Simulation summary

crystal; system; functional; remark; energy of the deepest well located, relative to the separated reactants [eV]; energy of the separated products relative to the most strongly bound state found [eV]
fluorinated wurtzite ZnO(10-10), with 11.9 F per nm²; ligand transfer F* + SiI(CH3)3 → I* + SiF(CH3)3, which hands I to a top Zn atom (originally bonded to 4 F and 1 O), 1.34 nm² cell; r2SCAN+rVV10; "not checked against measurements; the surface is metastable, as it has a lower form"; -2.16; 0.83